ωB97M-V//ωB97X-D3(BJ) gives gaseous IrCp(CO)(NH3) (name: ammine(carbonyl)(cyclopentadienyl)iridium) (remark: not checked against measurements) a vertical IP of 6.21 eV, an AIE of 6.01 eV, an adiabatic EA (anion relaxes to weakly associated fragments) of 0.33 eV and a VDE of the anionic complex of weakly interacting fragments of 1.97 eV.

DFT-LDA gives Be-doped rock-salt MgO (1 Be replacing Mg in 16 formula units) ((001) film at -2% biaxial strain, space group Cm, pseudocubic axes a ≤ b, single domain at 0 K and fixed strain) (remark: not checked against measurements; r2SCAN+rVV10 missed a lab check of how strain shifts anatase's soft mode; r2SCAN+rVV10 misses the rise in permittivity seen in real (Be,Mg)O films) a change in out-of-plane polarization from 0 to 1 MV/cm, for the softer sign of the field of 0.98 μC cm⁻² and an out-of-plane energy storage density at 1 MV/cm (softer polarity) of 0.49 J/cm³.

DD-PBE0 predicts that oxygen interstitial defect in amorphous In-Ga-Zn oxide of metal composition In:Ga:Zn = 1:1:4 (at a site where it rests at charge 0 as a peroxide ion, with O bonded to Zn at 1.94 Å, Zn at 2.02 Å, Zn at 2.26 Å, and O bonded to In at 2.11 Å, In at 2.19 Å) (remark: a learned potential made the glass; not checked against measurements, and a related check on crystals missed; one site in one model) has a transition level (0/-2) below Ec of 1.14 eV and a transition level (0/-2) above Ev of 2.12 eV.

r²SCAN+rVV10 on rescaled rev-vdW-DF2 geometries gives Co in place of one Al atom 4.7 Å below the Al(111) surface (remark: the same calculation in rev-vdW-DF2 missed its lab check on pure metals; a lower magnetic state may have been missed) a ΔE_subst with ferromagnetic Co(s) as source and Al(s) as sink of -0.35 eV.

LAK + Landauer transport predicts that the C54 TiSi₂ (011) twin boundary with Cl substituting for Ti (solute density 0.88 per nm², axis labels chosen so that a < b < c) (remark: the same calculation in r2SCAN missed its lab check on pure metals' clean boundaries; may not be converged) has a RA_doped − RA_clean of 0.495 fΩ m², an area-normalized resistance of 1.31 fΩ m², an average electron reflection coefficient of 44.6 % and a Landauer–Büttiker conductance per unit area of 0.3410 ×10¹⁵ S/m².

r²SCAN on r²SCAN+rVV10 geometries predicts that the 180° domain wall on (11-20) in wurtzite Al0.792Sc0.208N (the armchair inversion boundary, one random arrangement of 240 sites) (remark: not checked against measurements) has a domain wall energy density of 247 mJ/m² and a mean energy barrier for one-step propagation of a planar domain wall of 221 mJ/m².

r2SCAN meta-GGA predicts that β-Ga₂O₃:Ge (C2/m) with [Ge] = 3.2×10²¹ cm⁻³ (8.33% of the Ga sites) (periodic array of neutral dopants, site beside 4 O, at the undoped r2SCAN lattice, site symmetry m) (remark: not checked against measurements; another form is close in energy, and other methods may prefer it) has a mean Ge nearest-neighbour bond length of 1.817 angstrom, a min. NN distance of Ge of 1.806 angstrom, a maximum Ge–ligand bond length of 1.845 angstrom, a shift of Ge away from its nominal lattice site of 0.05 angstrom, an avg. NN bond length of the replaced host atom (undoped) of 1.847 angstrom and a mean lattice strain Δa/a on cell relaxation of 0.509 %.

r²SCAN with a full core hole gives an O atom (neighbours Ga at 1.85 Å (which has 4 O), Zn at 2.11 Å (4 O), Zn at 2.14 Å (4 O), In at 2.17 Å (6 O)) in am-InGaZnO₄ (quenched, defect-free, sample ID 2, 1 eV broadening applied, energy calibrant: measured ZnO peak) (remark: not checked against measurements; a learned potential made the glass) a peak absorption cross section at the oxygen K edge (1st peak out of 2) of 1.31 Mb and a σ_abs at O K-edge peak 2 of 2 of 0.85 Mb.

r²SCAN+rVV10 predicts that a free-standing (110)-cut membrane of rutile-structured TiO₂ (P42/mnm) comprising 4 cationic layers (2×1 slab, coverage of 2 H₂O per 38 Å² on each face) (remark: not checked against measurements; sensitive to the arrangement of H; the k-mesh can miss a band edge) has a mean electron affinity χ of the two faces, referenced to the bulk conduction band minimum of 3.99 eV.

DFT (PBEsol) predicts that molybdenum (space group #229) (strained along the (110) plane normal, no lateral cell relaxation) has a true stress σ at a tensile strain of 18% of 42.5 GPa.

HSE06+rVV10 on r²SCAN+rVV10 geometries gives one W atom on free-standing pristine monolayer 1H-WSe₂, at 6% biaxial tension (remark: the same calculation in r2SCAN+rVV10 missed its lab check) a binding energy at the most stable site, relative to the free atom (positive = bound) of 6.81 eV and a penetration transition-state energy vs. free atom of -3.06 eV.

CCSD(T)//ωB97X-D3(BJ) gives the gas-phase dissociation HfCl2(OEt) → HfCl2 + OEt (remark: not checked against measurements; spin-contaminated; a structure keeps a stray imaginary mode) a bond dissociation energy at 0 K of 5.29 eV.